Compound, Space group, Theory, Calculated band gap [eV]
MgSb₂F₁₂, #2, HSE06+D3(BJ), 7.21
Ba2H3Br, P-3m1, PBE0, 3.79